Computed values

When CaMnOS in Cmc21 (evaluated at temperature T = 300 K) is calculated with r2SCAN meta-GGA, the median phonon mean free path for heat conduction is 25 nm, the median heat-carrier speed is 2.7 km/s and the median lifetime of heat-carrying phonons is 8.4 ps. We ran r2SCAN meta-GGA on Zr2Ni2AlSb in I-42d and found that its ε_s is 26. When Mg3IrO6 in R-3 is calculated with r2SCAN meta-GGA, the mean force-constant self-term for Mg is 143 N/m, the mean force-constant self-term for Ir is 791 N/m and the mean force-constant self-term for O is 223 N/m. We ran r2SCAN meta-GGA on CaCuAs in P63/mmc and found that its average phonon frequency is 155 cm⁻¹, its first-moment Debye temperature is 298 K, its largest gap in the phonon spectrum is 0 cm⁻¹, its zero-point energy is 28.9 meV atom⁻¹ and its specific heat c_v at 298 K is 0.398 J/(g K).